DFT results

compound; symmetry; case; theory; remark; result
LuSbO4; Cmmm; -; r²SCAN; -; me* 0.30 m₀
VS2; P42/mnm; -; BEEF-vdW; -; volume per atom 18 Å³ per atom
Al3BN2P2; P-4m2; +2.4% biaxial strain in the (001) plane, other dimensions held; DFT-LDA; -; lowest zone-center optical phonon frequency (negative if imaginary) 176.7 cm^-1
In2Te; C2/m; -4.5% biaxial strain in the (001) plane; r²SCAN; -; volume per atom 31 Å³ per atom
Sn4Re; #139; -; r²SCAN; -; volume per atom 25 Å³ per atom
Sn2AuCu2; #156; under 3 GPa pressure; PET-OMat-S (machine-learned potential); -; lowest zone-center optical phonon frequency (negative if imaginary) 45.54 cm^-1
ordered Mg0.2Cd0.4Zn0.4O; #160; (10-10) in-plane biaxial strain of +1%; r²SCAN; -; "strain energy Es 1.389 meV/atom; mean in-plane stress (negative in compression) 1.665 GPa"
Mg3BeSeTe3; #156; -; GLLB-SC; -; calculated smallest valence-to-conduction band gap at the same k-point 3.549 eV
ordered In0.2Ga0.6Al0.2Sb; #160; (0001) in-plane biaxial strain of +2%; vdW-DF-cx; -; "strain energy Es 7.141 meV/atom; mean in-plane stress (negative in compression) 1.846 GPa"
Au2Pt3; #166; +4.5% shear, axes [11-20] and [0001]; BEEF-vdW; -; "D(E) averaged from about 0.2 eV below to about 0.2 eV above EF 1.057 states/eV per atom; strain energy Es 2.842 meV/atom; shearing stress (τ) 1.204 GPa"
In2TeSSe; #9; -; WC; doubtful: it includes the strain energy of another functional's geometry; formation energy per atom -0.4 eV/atom
Mg2Sn2Se3Te; Cm; -3% biaxial strain in the (100) plane; r²SCAN; -; lowest zone-center optical phonon frequency (negative if imaginary) 12.71 cm^-1
strontium peroxide; #63; -; HSE06+BSE; -; binding energy E_bind of the lowest momentum-direct exciton 2.724 eV
FeLiBr4; #82; -; HISS; -; "elastic stiffness coefficient c33 8.83 GPa; elastic stiffness coefficient c44 4.00 GPa; largest local spin magnetic moment μ_spin 4.083 μB; Poisson's ratio (Hill) 0.228; longitudinal sound speed in the polycrystalline material 1.533 km/s; transverse wave speed cT in a polycrystalline solid 0.910 km/s"
rubidium indium molybdate; #164; -; DFT-LDA; -; calculated E_gap 4.0 eV
YMg2; #139; -; DFT-LDA; without LO-TO splitting; highest Γ-point phonon frequency 232 cm^-1
CaTl2GeS4; #121; -; HSE; -; me* 0.47 m₀
Ti2V2C3; I4/mmm; -; PET-OMat-S (machine-learned potential); -; volume per atom 11 Å³ per atom
Al3CoRe2; #123; -; DFT-LDA; -; D(E) averaged from about 0.2 eV below to about 0.2 eV above EF 0.793 states/eV per atom
InAlGaB2N5; #8; (001) in-plane biaxial strain of -2.4%; GGA-PBEsol; without LO-TO splitting; highest Γ-point phonon frequency 1032 cm^-1
LaZnCd; P63/mmc; -; GGA-PBEsol; -; bulk elastic modulus 55 GPa
ordered In0.8Al0.2N; #160; -; GFN1-xTB (tight binding); -; volume per atom 16 Å³ per atom
PdAlSn; F-43m; -; r²SCAN; -; "D(E) averaged from about 0.2 eV below to about 0.2 eV above EF 0.305 states/eV per atom; mean magnitude of the group velocity on the Fermi surface 11.05 10⁵ m/s"
YLiO2; P63/mmc; -; GGA-PBEsol; without LO-TO splitting; highest Γ-point phonon frequency 891 cm^-1